First-principles data

r2SCAN+rVV10 predicts that a film of cubic FeCo (110) on tetragonal GeO2 (110) has a shortest distance across of 1.95 Å and an interface dipole of -1.32 eV.